Computed values

1. bare tungsten(110), reaction EtOH → OEt* + H* (by O-H scission; EtOH = ethanol), A = 1.13 nm² per cell: optB88-vdW//r2SCAN+rVV10 (remark: r2SCAN+rVV10 missed its lab check on barriers) ΔE‡ (from the adsorbed state) 0.37 eV, TS energy relative to separated reactants -0.63 eV
2. amorphous Al₂O₃ with 7.2 OH/nm², reaction butanal → butanal* (bound by its C and its O), A = 1.11 nm² per cell: ωB97M-V//r2SCAN+rVV10 (remark: r2SCAN+rVV10 missed its lab check on barriers; includes a surface proton's move; one patch of a glass that a learned potential made; the slab has a lower form) ΔE‡ (from the adsorbed state) 0.64 eV
3. hydrogen-covered silicon (001) 2×1 surface, reaction Ge (second layer) + Si (top layer) → Ge (top layer) + Si (second layer) (direct exchange between the top two layers; the two bonded atoms swap places directly, with no adatom or vacancy to help), A = 2.36 nm² per surface cell: HSE06-D3(BJ)//r2SCAN+rVV10 (remark: not checked against measurements; a bare dimer is flat rather than buckled in some state; a higher saddle may lie on the way) ΔE‡ 3.71 eV, reverse activation energy 3.61 eV
4. bare ruthenium(0001), reaction CH3O3S* → CH3* + O3S* at a full inhibitor layer of methanesulfonic acid (bound by MeSO3H → CH3SO3* + ½ H2; 5.7 per nm²), A = 1.57 nm² per cell: rev-vdW-DF2//r2SCAN+rVV10 (remark: r2SCAN+rVV10 missed its lab check on layers' densities and losses) energy barrier to reaction 1.31 eV
5. amorphous SiO₂ with a surface Si-CH₃ density of 4.1 nm⁻², etch step (*O)3Si(CH3) + H2O(g) → (*O)3Si(OH) + CH4(g) (H2O replacing CH3), Si center with bond distances of 1.61, 1.64 and 1.66 Å to O and 1.84 Å to C before reaction, 1.84 Å bond cleaved, 1.45 nm² simulation cell: RPBE//r2SCAN+rVV10 (remark: r2SCAN+rVV10 missed its lab check on barriers; may include the release of crowding strain; one patch of a glass that a learned potential made; one site of one small amorphous model) intrinsic activation barrier (referenced to the adsorbed reactants) 2.25 eV, barrier height relative to the separated reactants 2.14 eV, reverse activation energy relative to the adsorbed products 3.27 eV
6. β-Si₃N₄(0001) with 6.0 × 10¹⁴ cm⁻² OH and 6.0 × 10¹⁴ cm⁻² NH, reaction Mo(MeCp)(CO)2(NO) → Mo(MeCp)(CO)(NO)* + CO (Mo(MeCp)(CO)2(NO) = dicarbonyl(methylcyclopentadienyl)(nitrosyl)molybdenum), A = 1.50 nm² per cell: ωB97M-V//r2SCAN+rVV10 (remark: r2SCAN+rVV10 missed its lab check on barriers; a lower path may exist; the slab has a lower form) ΔE‡ (from the adsorbed state) 1.35 eV, TS energy relative to separated reactants 0.47 eV
7. otherwise clean Si(001)-2×1, with one P atom in the nearest like top site that isn't bonded to the site, reaction H* + H* → H2(g) (recombinative desorption) at neighbouring atoms of two dimers in one row (Si-H and Si-H), 2.36 nm² cell: HSE06-D3(BJ)//r2SCAN+rVV10 (remark: r2SCAN+rVV10 missed its lab check on barriers; a bare dimer is flat rather than buckled in some state) ΔE‡ 2.25 eV, reverse activation energy from the adsorbed products 0.16 eV
8. a-TiO₂, reaction Ti-O + NH3 → Ti-NH2 + H-O of one molecule with one Ti-O bond, attack on the Ti of an TiO5 unit at one 1.92 Å bond chosen for a low saddle point, leaving O shared by 3 Ti at 105° and 114° to that bond: r2SCAN+rVV10 (remark: barely checked against measurements; a learned potential made the glass; other bonds change too; probably about 0.2 eV too low, to judge by coupled cluster on molecules; the search is unsure in glasses with a metal; includes the molecule's move from another atom, where it may react more easily; the attacked bond doesn't fully break) barrier height from the molecule's lowest-energy configuration adjacent to the bond 1.17 eV
9. amorphous HfO₂ with 6.7 OH/nm², reaction O-H* + Ru(EtCp)(dmpd) → O-Ru(dmpd)* + EtCpH (Ru(EtCp)(dmpd) = (2,4-dimethylpentadienyl)(ethylcyclopentadienyl)ruthenium), A = 1.19 nm² per cell: ωB97M-V//r2SCAN+rVV10 (remark: r2SCAN+rVV10 missed its lab check on barriers; crowded by its periodic images; one patch of a glass that a learned potential made) ΔE‡ (from the adsorbed state) 2.54 eV, TS energy relative to separated reactants 0.99 eV
10. amorphous MoO₃, OH coverage 4.1 nm⁻² (native MoOx model), reaction MoO2Cl2 → MoO2Cl* + Cl*, A = 1.46 nm² per cell: optB88-vdW//r2SCAN+rVV10 (remark: r2SCAN+rVV10 missed its lab check on barriers; a lower path may exist; from a constrained structure, not a true saddle; one patch of a glass that a learned potential made) ΔE‡ (from the adsorbed state) 0.46 eV, TS energy relative to separated reactants -0.48 eV
11. Si(100) 2×1 with both atoms of every dimer bearing one H, etch step (*Si)2(*SiH)SiH + H2(g) → (*Si)(*SiH)SiH2 + *SiH (H2 breaking the Si-Si back bond), surface area of 1.18 nm² per cell: HSE06-D3(BJ)//r2SCAN+rVV10 (remark: r2SCAN+rVV10 missed its lab check on barriers) ΔE‡ relative to the adsorbed state 2.63 eV, TS energy relative to separated reactants 2.55 eV, reverse activation energy 1.99 eV, overall activation barrier (maximum energy increase from any state to a subsequent one) 2.63 eV
12. hydroxylated (0001) surface of hexagonal La₂O₃ with 10.0 OH groups per nm², reaction OH* + EtSH → SEt* + H2O (surface group's replacement), A = 1.20 nm² per surface cell: r2SCAN+rVV10 (remark: not checked against measurements; a barrierless path may exist; a higher saddle may lie on the way; a lower path may exist; the product isn't quite the equation's; the saddle covers only a later part of the step) activation energy referenced to an intermediate 0.07 eV, transition state energy with respect to the isolated reactants -0.83 eV, ΔE‡_rev (referenced to an intermediate) 0.06 eV, overall activation energy, largest rise from any state to a later one, with desorption included 0.68 eV